DFT-r2SCAN gives a Zn atom (bonded to 3 O and 1 H; to 3 O without the defect; 1.71 Å from the defect) at an O vacancy holding two H (charge 0; as two H on metals; the missing O was bonded to 1 Ga and 2 Zn; nearest metals Zn at 1.7 Å, Ga at 2.2 Å, Zn at 2.6 Å, Zn at 3.3 Å and Ga at 3.7 Å) in reduced-density amorphous InGaZnO4 (ρ = 5.53 g cm⁻³) (remark: such values missed their lab check; a learned potential made the glass; includes a lasting rearrangement of the glass) a ⁶⁷Zn quadrupolar coupling constant C_Q of -10.5 MHz and an EFG asymmetry parameter η of 0.52.